At the PBE+U level, the (001) surface of ZnSnO3 (zinc metastannate) (No. 12) (11.8 Å thick film) shows an electron affinity of 6.00 eV.
According to HSE06, the (010) surface of InGa3AsPSb2 (No. 8) (10.5 Å thick film) has an electron affinity of 3.92 eV.
According to r²SCAN, the (110) surface of SnSeS (No. 74) (10.6 Å thick film) has an electron affinity of 5.20 eV.
In experiments on V2O5 (Pmmn), the electron affinity is 6.46 eV. At the PBEsol level, the (010) surface of orthorhombic vanadia (No. 59) (5.8 Å thick film) shows an electron affinity of 5.07 eV.
At the PBEsol level, an ultrathin sheet of W2MoTe3SSe2 (remark: doubtful) shows an electron affinity of 3.42 eV.
According to r²SCAN, the (100) surface of Al3PAs2 (I-4m2) (4.0 Å film) has an electron affinity of 3.60 eV.
According to BLYP, the (001) surface of ZrGeO4 (I41/a) (7.9 Å film) has an electron affinity of 3.49 eV.
At the PBE+D3 level, the (010) surface of Te2GeO6 (P21/c) (6.9 Å film) shows an electron affinity of 3.74 eV.
At the PBE level, the (010) surface of AlGaPAs (No. 26) (6.8 Å thick film) shows an electron affinity of 3.80 eV.
According to r²SCAN, the (010) surface of GeSi2C2Sn (No. 8) (6.9 Å thick film) has an electron affinity of 4.54 eV.
In experiments on SiO2 (amorphous), the electron affinity is 0.9 eV (298 K). At the LDA level, the (010) surface of SiO2 (Cc) (4.4 Å film) shows an electron affinity of 3.11 eV.
When CdSe (P63mc) is measured, the electron affinity is 4.95 eV (approximate value). According to PBE, the (11-20) surface of CdSe (cadmium selenide) (No. 194) (4.1 Å thick film) has an electron affinity of 4.76 eV.
At the LDA level, an ultrathin sheet of Ge2SSe (No. 11) (1 monolayer) shows an electron affinity of 3.65 eV.
At the LDA level, an ultrathin sheet of BiSb3Te4Se2 (remark: doubtful) shows an electron affinity of 4.62 eV.
At the HSE06 level, an ultrathin sheet of MgSnGe4O6 (remark: doubtful) shows an electron affinity of 2.52 eV.
In experiments on ZnS (zincblende, F-43m), the electron affinity is 3.9 eV. According to PBE+D3(BJ), the (001) surface of ZnS (zinc(II) sulfide) (No. 136) (3.8 Å thick film) has an electron affinity of 3.19 eV.
At the PBEsol+D3 level, the (11-20) surface of InAl2P2As (No. 156) (10.0 Å thick film) shows an electron affinity of 4.52 eV.
According to PBE, the (001) surface of HfSnO4 (P21/m) (13.6 Å film) has an electron affinity of 4.55 eV.
According to PBEsol, the (0001) surface of CaMg2Sb2 (No. 164) (7.5 Å thick film) has an electron affinity of 2.59 eV.
As measured, CdTe (zinc blende, F-43m) has an electron affinity of 4.3 eV. According to HSE06@PBE, the (110) surface of cubic cadmium telluride (14.0 Å thick film) has an electron affinity of 3.93 eV.
In the lab, the (110) surface of InAs (F-43m) shows an electron affinity of 4.9 eV (single crystal, (110) face, photoelectric threshold minus gap). At the HSE06 level, the (110) surface of zinc-blende indium(III) arsenide (12.9 Å thick film) shows an electron affinity of 4.00 eV.
At the PBEsol level, an ultrathin sheet of WMoSeTe3 (No. 12) (1 monolayer) (remark: doubtful) shows an electron affinity of 3.81 eV.
According to LAK, the (110) surface of zinc-blende boron phosphide (8.0 Å thick film) has an electron affinity of 4.99 eV.
According to PBE+D3(BJ), an ultrathin sheet of Ti2AsPCl2 (No. 6) (2-layer stack) (remark: doubtful) has an electron affinity of 4.47 eV.
According to PBEsol, the (100) surface of PbSnOF2 (No. 59) (11.9 Å thick film) has an electron affinity of 3.43 eV.
At the PBE+D3 level, an ultrathin sheet of AgGaBr4 (No. 12) (1 monolayer) shows an electron affinity of 4.60 eV.
According to HSE06@PBE, a (110) film of GaSb (about 9 Å thick, with As for the outermost Sb) has an electron affinity of 3.83 eV.
At the PBE0+D3(BJ) level, the (010) surface of GeSiO4 (No. 14) (8.7 Å thick film) shows an electron affinity of 4.73 eV.
According to WC, the (11-20) surface of In2CS (No. 160) (7.7 Å thick film) has an electron affinity of 4.38 eV.
According to HSE06@PBE, the (11-20) surface of ZnSiN2 (P3m1) (6.2 Å film) has an electron affinity of 3.76 eV.
At the PBE level, the (001) surface of B1 scandium mononitride (6.8 Å thick film) shows an electron affinity of 3.31 eV.
According to rev-vdW-DF2, the (11-20) surface of AlBNP (No. 156) (6.3 Å thick film) has an electron affinity of 3.61 eV.